Calculated properties

Within HSE06, the Li_Al–V_N center in wurtzite aluminum nitride (charge -2, spin 1/2, about Cs symmetry, nucleus: Al with 4 N at 1.86 to 1.91 Å, 5.86 Å from the atom with the most spin, mean of 2 alike) (remark: the isotropic part lacks core polarization) is found to have an isotropic ²⁷Al HFCC of 14.8 MHz and a ²⁷Al anisotropic hyperfine constant b (A∥ = a + 2b) of 1.32 MHz.

Within PBEsol on HSE06 geometries, the F_O–Mg_Al center in α-aluminium oxide (charge +1, spin 1/2, about C1 symmetry, nucleus: Al with 6 O at 1.85 to 1.95 Å, 1.94 Å from the atom with the most spin) (remark: HSE06, which gave the structure, may spread the hole too far; the isotropic part lacks core polarization) is found to have an isotropic ²⁷Al HFCC of -10.5 MHz and a ²⁷Al anisotropic hyperfine constant b (A∥ = a + 2b) of 0.46 MHz.